Calculated properties

intermetallic CdZrIrNi in #216 was studied in rSCAN, where its volume equals 16 Å³ per atom.

perovskite InBiO3 in #33 (+2.4% biaxial strain parallel to (001)) was studied in r2SCAN+D4, where its computed band gap equals 3.3 eV.